First-principles data

Task: estimate the r²SCAN on HSE06 geometries result for Sc on Hf's site next to Sr on Hf's site in HfZrO4 [Pc] (polar orthorhombic phase, Hf and Zr in alternate (001) planes, charge 0, spin 1/2, about C1 symmetry, nucleus: Zr with 7 O at 2.02 to 2.32 Å, 2.12 Å from the atom with the most spin) (remark: a lower, rearranged state exists; the isotropic part lacks core polarization; in a test radical the isotropic part was over 25% off the all-electron value).
Answer: axial ⁹¹Zr hyperfine coupling b (A∥ = a + 2b) 0.82 MHz